First-principles data

- additional Br atom in a-Ti<sub>37</sub>Al<sub>27</sub>C<sub>36</sub>, averaged over structural models, half occupation of the deepest site at equilibrium with ideal-gas Br<sub>2</sub>: PBEsol on rescaled r²SCAN geometries (remark: not checked against measurements; a most stable site has a host atom moved to another place, and a lower one may have been missed; a site's energy may be too low, if the glass itself settled; the glass itself settled at a site, which makes this unsure; a learned potential made the glass) log10 of the gas pressure in bar (25 °C) 0.4, log10 of the gas pressure in bar (100 °C) 2.2, log10 of the gas pressure in bar (400 °C) 5.2
- additional F atom in a-Ti<sub>42</sub>C<sub>17</sub>N<sub>41</sub>, averaged over structural models, half occupation of the deepest site at equilibrium with ideal-gas F<sub>2</sub>: PBEsol on rescaled r²SCAN geometries (remark: not checked against measurements; a site's energy may be too low, if the glass itself settled; a cell of the glass isn't fully settled; a most stable site has a host atom moved to another place, and a lower one may have been missed; the glass itself settled at a site, which makes this unsure; a learned potential made the glass) log10 of the gas pressure in bar (25 °C) -136.2, log10 of the gas pressure in bar (100 °C) -107.1, log10 of the gas pressure in bar (400 °C) -55.7